First-principles data

Within r2SCAN meta-GGA, Al-site-doped AlSb (F-43m) with 5.4×10²⁰ Sn atoms per cm³ (3.12% of that sublattice) (periodically arranged neutral dopants, cell fixed to the undoped r2SCAN+rVV10 one) (remark: not checked against measurements) is found to have an average linear lattice strain if the cell were allowed to relax of 0.248 %, a (Δa/a)/N_dopant of 4.64 Å³ and a theoretical energy gap change attributable purely to doping-induced lattice strain of 0.010 eV.